Cs$_{2}$PF$_{6}$ (Fm$\bar{3}$m) by r²SCAN+rVV10 (remark: doubtful: it includes the strain energy of another functional's geometry) -> formation energy per atom -2.70 eV/atom
GaAl4SbAs4 (Imm2) by r²SCAN+D3(BJ) (remark: doubtful: it includes the strain energy of another functional's geometry) -> formation energy per atom -0.49 eV/atom
Pd$_{2}$AuTl (P4$_{2}$/mmc) by DFT (LDA) (remark: doubtful: it includes the strain energy of another functional's geometry) -> formation energy per atom -0.14 eV/atom
Ba$_{4}$SnBr$_{10}$ (I4/m) by BLYP (remark: doubtful: it includes the strain energy of another functional's geometry) -> formation energy per atom -2.20 eV/atom
Ir2NiSn (P4/mmm) by optB88-vdW -> formation energy per atom 0.04 eV/atom
LaZnAl$_{2}$Sn (I4mm) by r²SCAN+D3(BJ) (remark: doubtful: it includes the strain energy of another functional's geometry) -> formation energy per atom -0.42 eV/atom
As$_{2}$O$_{5}$ (arsenic anhydride) (C2/c) by DFT-PBEsol -> formation energy per atom -1.09 eV/atom; vs experiment: As2O5 (P212121): formation enthalpy -920.1 kJ/mol (298 K)
Ti$_{4}$ReCo (Cmmm) by DFT-PBEsol -> formation energy per atom -0.28 eV/atom
Zr$_{2}$Si (dizirconium silicide) (I4/mmm) by DFT (LDA) (remark: doubtful: it includes the strain energy of another functional's geometry) -> formation energy per atom -0.75 eV/atom; vs experiment: Zr2Si (tetragonal, I4/mcm): formation enthalpy -208.5 kJ/mol
CdHgZn$_{2}$S$_{4}$ (Aem2) by N12 -> formation energy per atom -0.53 eV/atom
Sc2Zn (I4/mmm) by DFT-r2SCAN -> formation energy per atom -0.25 eV/atom
Hf3Ga3Al2 (Pmmm) by mBEEF -> formation energy per atom -0.47 eV/atom
RhPd8 (I4/mmm) by PET-OMAD-S (machine-learned potential) -> formation energy per atom 0.04 eV/atom
Sc$_{2}$Ir$_{3}$In$_{2}$ (R3m) by MACE-MPA-0 (machine-learned potential) -> formation energy per atom -0.61 eV/atom
K$_{2}$Al$_{2}$Se$_{3}$S (Pm) by mBEEF (remark: doubtful: it includes the strain energy of another functional's geometry) -> formation energy per atom -1.33 eV/atom
HfZr$_{4}$C$_{4}$As (I4/mmm) by SCAN (remark: doubtful: it includes the strain energy of another functional's geometry) -> formation energy per atom -0.89 eV/atom
CuCoSnSe4 (Imma) by MACE-MPA-0 (machine-learned potential) -> formation energy per atom -0.28 eV/atom
GeScGaTe4, sheet by PET-OMAD-S (machine-learned potential) -> formation energy per atom -0.49 eV/atom
ZrVW (Imma) by PET-OMAD-S (machine-learned potential) -> formation energy per atom -0.08 eV/atom
C2H6Br5SeTa (Cmc21) by r²SCAN+rVV10 (remark: doubtful: it includes the strain energy of another functional's geometry) -> formation energy per atom -0.63 eV/atom
V$_{2}$PtPdGa$_{2}$ (P$\bar{6}$m2) by OFR2 (remark: not the ground state; doubtful) -> formation energy per atom -0.40 eV/atom
Sn$_{7}$Si$_{2}$C (R3m) by SOGGA -> formation energy per atom 0.54 eV/atom
MoSeTe (Cm) by r²SCAN+rVV10 -> formation energy per atom -0.51 eV/atom
FeRh4AgGa2 (P4/mmm) by DFT-PBEsol -> formation energy per atom -0.31 eV/atom
KZnBi (P4/nmm) by DFT-PBEsol -> formation energy per atom -0.25 eV/atom
HfGe (P6$_{3}$/mmc) by TM -> formation energy per atom -0.55 eV/atom
BiSbO4 (Cmc21) by DFT-PBEsol -> formation energy per atom -1.44 eV/atom
Pb$_{5}$S$_{2}$SeTe$_{2}$ (I4mm) by WC (remark: doubtful: it includes the strain energy of another functional's geometry) -> formation energy per atom -0.41 eV/atom
Sr$_{2}$Rh$_{2}$Ru (Immm) by DFT-r2SCAN (remark: doubtful: it includes the strain energy of another functional's geometry) -> formation energy per atom -0.09 eV/atom
Zr$_{3}$HfSb$_{2}$As$_{2}$ (P$\bar{6}$m2) by DFT-r2SCAN -> formation energy per atom -1.09 eV/atom
Mo3CoPt2Ni2 (Pmmm) by DFT-r2SCAN (remark: doubtful: it includes the strain energy of another functional's geometry) -> formation energy per atom -0.07 eV/atom
ordered Ba0.5Sr0.5HfO3 (#225) by MS1 -> formation energy per atom -3.51 eV/atom